Calculated properties

crystal  case  theory  mean Bader charge on Li atoms [e]
Li-B co-doped wurtzite ZnO with 25% Li and 25% B on the cation sites  unstressed, disorder represented by a single Zn24Li12B12O48 quasirandom cell  r²SCAN+rVV10  0.90